DFT results

When a Ga atom (bonded to 4 O; 3.88 Å from the defect) at an O vacancy (charge 0; the missing O was bonded to 2 Ga and 1 Zn; nearest metals Ga at 1.7 Å, Ga at 1.8 Å, Zn at 1.9 Å, Zn at 2.9 Å and Zn at 3.6 Å) in low-density a-InGaZnO₄ (ρ = 5.24 g/cm³) is calculated with LAK on r2SCAN geometries (remark: such values missed their lab check; a learned potential made the glass), the quadrupole interaction constant C_Q of the ⁷¹Ga nucleus is -7.3 MHz.